DFT results

Formula  Case  Functional  Remark  Result
fluorinated α-Al2O3(0001), with 15.3 bridging F per nm²  band of the symmetric Al-F stretch of F bonded to two Al (mixed with the skeletal bend at Al bonded to three F and three O; one mode per cell), supercell cross-section 1.4 nm²  GGA-PBEsol  such values missed their lab check in r2SCAN+rVV10; less sure, as it couples to atoms that were held  ν̃_harm 726 1/cm
amorphous In-Ga-Zn oxide (In:Ga:Zn = 1:2:1)  O atom (bonded to 2 In, 1 Ga and 1 Zn; to 1 In, 1 Ga and 1 Zn without the defect; 2.70 Å from the defect) at interstitial H (charge -1; as H on metal; nearest metals Zn at 1.6 Å, Ga at 1.8 Å, Ga at 2.6 Å, Ga at 3.2 Å and In at 3.2 Å)  HSE06 on r²SCAN geometries  such values missed their lab check; a learned potential made the glass; usually not the lowest form at this charge; includes a lasting rearrangement of the glass  C_Q(¹⁷O) 6.65 MHz